| compound | system | theory | remark | result |
|---|---|---|---|---|
| monolayer GaS on a polar monolayer of α-In2Se3 | 2×2 on √3×√3 cells, rotated by 30°, the polar layer strained to fit, the polar layer's dipole towards GaS, which lies on its fourfold side | optB86b-vdW | not checked against measurements; sensitive to the choice of valence shells | interlayer binding energy 15.24 meV/Å²; interlayer spacing between the facing atomic planes 3.380 Å |
| WS₂(1L)/Ga₂S₃(1L) stack (polar Ga₂S₃, α-In₂Se₃ prototype) | (2×2)/(√3×√3)R30° supercell, polar layer strained to match, polarization pointing toward WS₂ on its tetrahedral side | optB86b-vdW | not checked against measurements; this method probably binds layers somewhat too strongly | interlayer binding energy 18.29 meV/Å² |
| 5-layer stack of BN in Ab Ca Ab Ca Ab stacking | bottom-up stacking notation, uppercase anions | optB86b-vdW | not checked against measurements; this method probably binds layers somewhat too strongly | interlayer binding energy (per interface) 25.56 meV/Å² |
| 4-layer GaSe slab in the AbbA/BccB/CbbC/BaaB stacking order | bottom-up stacking notation, uppercase anions | optB86b-vdW | not checked against measurements; sensitive to the choice of valence shells | interlayer binding energy (per interface) 18.68 meV/Å² |
| parallel bilayer of CaI₂ sliding from AbC AbC to AbC BcA stacking | bottom-up stacking notation, uppercase anions | rev-vdW-DF2 | not checked against measurements; sensitive to the choice of valence shells | interlayer binding energy (in AbC AbC stacking) 11.07 meV/Å²; sliding barrier (out of AbC AbC stacking) 19.47 meV per unit cell; sliding barrier per area (out of AbC AbC stacking) 1.130 meV/Å²; sliding barrier (out of AbC BcA stacking) 14.03 meV per unit cell; peak interlayer shear stress (out of AbC AbC stacking) 215 MPa |
| 5-layer WSe₂ in the AbA-BcB-CbC-AcA-CbC stacking order | bottom-up stacking notation, uppercase anions | optB86b-vdW | not checked against measurements; sensitive to the choice of valence shells | interlayer binding energy (per interface) 24.98 meV/Å² |
| monolayer boron phosphide on a polar monolayer of CuInP2Se6 | 2×2 on 1×1 cells, the polar layer strained to fit, the polar layer's dipole towards boron phosphide, which lies on its side with the Cu | optB86b-vdW | not checked against measurements; sensitive to the choice of valence shells | interlayer binding energy 20.34 meV/Å²; interlayer spacing between the facing atomic planes 3.550 Å |
| a 5-layer stack of MoSe2 in AbA BcB CaC BcB CaC stacking | sites lettered from the bottom, anions in capitals | r2SCAN+rVV10 | not checked against measurements | interlayer binding energy (per interface) 21.73 meV/Å² |
| SnS₂(1L)/In₂Te₃(1L) stack (polar In₂Te₃, α-In₂Se₃ prototype) | (2×2)/(√3×√3)R30° supercell, polar layer strained to match, polarization pointing toward SnS₂ on its tetrahedral side | r2SCAN+rVV10 | not checked against measurements; rough, as the gap is nearly or fully closed | interlayer binding energy 12.74 meV/Å²; interlayer spacing between the facing atomic planes 3.570 Å; electrostatic potential step (vacuum above minus below) 0.413 V; electron transfer from the polar layer to SnS2 14.52 ×10¹² cm⁻² |
| 1L-MoS₂ on polar 1L-CuGaP₂Se₆ | (2×2)/(1×1) heterostructure, polar layer lattice-matched by strain and polarized away from the MoS₂ on its Cu-free face | optB86b-vdW | not checked against measurements; sensitive to the choice of valence shells | interlayer binding energy 20.26 meV/Å²; interlayer spacing between the facing atomic planes 3.350 Å |
| bilayer of BiTeCl (Te-Bi-Cl from the bottom) on BiTeCl (Cl-Bi-Te from the bottom) sliding from AcB CaB to AcB AbC stacking | bottom-up stacking notation, uppercase anions | optB86b-vdW | not checked against measurements; sensitive to the choice of valence shells | interlayer binding energy 19.25 meV/Å²; sliding barrier 25.06 meV per unit cell; sliding barrier per area 1.613 meV/Å²; peak interlayer shear stress 337 MPa |
| a bilayer of α-In2Se3-type In2S3 (fourfold side down) on α-In2Se3-type In2S3 (fourfold side up) sliding from AcBbA BaAcB to AcBbA CbBaC stacking | sites lettered from the bottom, anions in capitals | optB86b-vdW | not checked against measurements; a layer's own planes slip at some shifts, so it may keep its form only by symmetry; this method probably binds layers somewhat too strongly | interlayer binding energy (in AcBbA CbBaC stacking) 19.02 meV/Å² |
| 7-layer-thick WS₂ film stacked AbA-BcB-CaC-AbA-BcB-CaC-AbA | bottom-up stacking notation, uppercase anions | optB86b-vdW | not checked against measurements; this method probably binds layers somewhat too strongly | interlayer binding energy (per interface) 25.16 meV/Å² |
| bilayer of one GaSe-type AlS layer on one polar α-In₂Se₃-type Ga₂S₃ layer | 1×1 on 1×1 supercell, polar layer strained to match, its dipole pointing toward the GaSe-type AlS on its fourfold side | r2SCAN+rVV10 | not checked against measurements | interlayer binding energy 15.44 meV/Å²; interlayer spacing between the facing atomic planes 3.230 Å; electrostatic potential step (vacuum above minus below) 1.630 V; electron transfer from the polar layer to GaSe-type AlS -0.34 ×10¹² cm⁻² |
| single H-MoTe₂ sheet on a polar single sheet of Ga₂Te₃ in the α-In₂Se₃ structure type | 2×2 on √3×√3 cells, rotated by 30°, the polar layer strained to fit, the polar layer's dipole towards H-MoTe2, which lies on its fourfold side | r2SCAN+rVV10 | not checked against measurements | interlayer binding energy 14.70 meV/Å²; interlayer spacing between the facing atomic planes 3.870 Å; electrostatic potential step (vacuum above minus below) 0.827 V; electron transfer from the polar layer to H-MoTe2 1.04 ×10¹² cm⁻² |
| a bilayer of α-In2Se3-type Ga2Te3 (fourfold side up) on α-In2Se3-type Ga2Te3 (fourfold side down) sliding from AbBcA BaCcB to AbBcA CbAaC stacking | sites lettered from the bottom, anions in capitals | optB86b-vdW | not checked against measurements; rough, as the gap is nearly or fully closed; a layer's own planes slip at some shifts, so it may keep its form only by symmetry; sensitive to the choice of valence shells | interlayer binding energy 22.56 meV/Å² |